Calculations on Lu4 O1 S5(100) surface [No. 5] (4.9 Å thick film) with r²SCAN yield an ionization energy of 5.59 eV.
With r²SCAN, we obtain for a Cd(In) center in Au3 In1 [No. 59] (with 12.5% cadmium) a density of states within about 0.4 eV of the Fermi energy of 0.284 states/eV per atom.
With SCAN, we obtain for Co4 Hf1 Si4 Zr1 [No. 65] a density of states within about 0.4 eV of the Fermi energy of 0.447 states/eV per atom.
Calculations on a Cu(i)^{0} center in S1 Se3 Ta1 W1 [No. 156] (supercell size: 24 atoms) with GGA-PBE yield a density of states within about 0.4 eV of the Fermi energy of 0.275 states/eV per atom.
Calculations on a Ti(Sc) center in Al3 O6 Sc1 [No. 146] (1 out of 4) with GGA-PBE yield a net spin magnetization integrated over the cell of 1 μ_B and a largest on-site spin moment of 0.868 μ_B.
With GGA-PBEsol, we obtain for monoclinic In2Ge2O7(110) surface (5.2 Å thick film) an ionization energy of 7.46 eV.
With GGA-PBEsol, we obtain for Li1 Na2 Te3 Tl1 [No. 123] (remark: doubtful) a density of states within about 0.4 eV of the Fermi energy of 0.440 states/eV per atom.
With SevenNet-l3i5+D3(BJ) (machine-learned potential), we obtain for Ba4 Hf2 O12 Pb1 Zr1 [No. 139] a heat of formation of -3.02 eV/atom.
Calculations on a V(Mo)^{0} center (site 1 of 3) in Mo7 N8 Ti1 [No. 156] (supercell size: 32 atoms) with r²SCAN yield a mean radial shift ⟨Δr⟩ of the defect's first neighbours (negative if inward) of 0.005 Å and a maximum host-atom displacement of 0.162 Å.
With r²SCAN, we obtain for a neutral O vacancy in MgZnO2 [R-3m] (28-atom cell) a mean radial shift ⟨Δr⟩ of the defect's first neighbours (negative if inward) of -0.070 Å and a maximum host-atom displacement of 0.243 Å.
With WC, we obtain for Ge1 S1 Sn1 Te1(010) surface [No. 8] (6.3 Å thick film) (remark: doubtful: it includes the strain energy of another functional's geometry) a surface energy γ of 0.42 J m⁻².
With MACE-MPA-0 (machine-learned potential), we obtain for a Pt(Au) center in Au1 Ge1 Sc1 [No. 186] (1 out of 12) a substitutional energy of -1.07 eV.
With HSE06@PBE, we obtain for an ultrathin sheet of Hf1 S5 Se1 Zr1 [No. 6] (number of layers: 2) a theoretical smallest valence-to-conduction band gap at the same k-point of 1.838 eV.
Calculations on a neutral Cu interstitial in Ge2PbC3 [P3m1] (24-atom cell) with r²SCAN yield a density of states within about 0.4 eV of the Fermi energy of 0.198 states/eV per atom.
Calculations on Li2 O6 Os1 Pt1 [No. 148] with GGA-PBEsol yield a density of states within about 0.4 eV of the Fermi energy of 0.414 states/eV per atom.
Calculations on wurtzite InSb(11-20) surface (4.7 Å thick film) with PBE+D3 yield a theoretical smallest valence-to-conduction band gap at the same k-point of 1.377 eV. Experiment gives bulk InSb (zincblende, F-43m) a band gap of 0.17 eV (300 K).
Calculations on Al4 Cu1 Pt1 [No. 123] with GGA-PBE (remark: without LO-TO splitting) yield a top zone-centre optical mode of 312 1/cm.
Calculations on a V(Ti)^{0} center in a sheet of Hf1 Te4 Ti1 (36-site supercell, all Δμ = 0 relative to the elemental phases) with SevenNet-0 (machine-learned potential) yield a formation enthalpy of 2.68 eV.
Calculations on the (110) surface of zinc-blende TiC [F-43m] (8.3 Å film) with LAK yield an ionization energy of 3.65 eV.
Calculations on a F(O) center (site 2 of 4) in Ag2 O7 P2 Pd1 [No. 15] (1 out of 14) with revPBE (remark: doubtful) yield a net spin magnetization integrated over the cell of 1 μ_B and a largest on-site spin moment of 0.361 μ_B.
Calculations on a V(P)^{0} center in Al1 As2 Ga2 P1 [No. 44] (supercell size: 30 atoms) with GGA-PBE yield a mean radial shift ⟨Δr⟩ of the defect's first neighbours (negative if inward) of -0.173 Å and a maximum host-atom displacement of 0.438 Å.
Calculations on the (11-20) surface of AgAlO2 [P63/mmc] (4.3 Å film) with HSE06@PBE yield an ionization energy of 6.27 eV.
Calculations on O4 Si1 Sn1(100) surface [No. 31] (7.4 Å thick film) with TPSS (remark: doubtful: it includes the strain energy of another functional's geometry) yield a surface energy γ of 1.45 J m⁻².
Calculations on a neutral Al vacancy in Na3AlP2 [C2/c] (24-atom cell, from the pure elements) with PET-OMat-S (machine-learned potential) yield a formation enthalpy of 4.30 eV.